Formula	Space group	System	Theory	Result	expt.
LiNaRb<sub>4</sub>B<sub>2</sub>P<sub>4</sub>	Cm	fixed K<sub>4</sub>NaLiB<sub>2</sub>P<sub>4</sub> cell	DD-RSH-CAM	calculated smallest direct gap 3.318 eV; median energy of the optical transitions 6.115 eV	-
CuCsSe	Cmcm	-	HSE06	calculated smallest direct gap 2.801 eV; hole mass (harmonic mean over directions) 0.679 m_e	-
RuC<sub>4</sub>O<sub>4</sub>	Ibam	-	CAM-B3LYP	calculated smallest direct gap 5.818 eV	-
SnS	P21/m	-	HSE06	calculated smallest direct gap 1.430 eV; hole mass (harmonic mean over directions) 0.188 m_e	SnS (orthorhombic, Pnma): hole mass = 0.95 m_e (density-of-states); SnS (α, orthorhombic): smallest direct gap = 1.3 eV
HfZr3S3Se5	Cm	+3% shear strain between [010] and [100]	HSE06+D3	calculated smallest direct gap 1.211 eV; energy relative to the unstrained cell 0.638 meV/atom; shear stress 0.234 GPa	-
CGa4Br6O	R3m	at 1 GPa	DD-r2SCANH+SOC	calculated smallest direct gap 4.001 eV	-
AgC<sub>2</sub>N<sub>3</sub>	Pnma	-1.5% isotropic strain within the (001) plane	HSE06	calculated smallest direct gap 4.987 eV	-
OsKRbO<sub>2</sub>F<sub>4</sub>	Cm	at 8 gigapascals	HSE06	calculated smallest direct gap 3.192 eV	-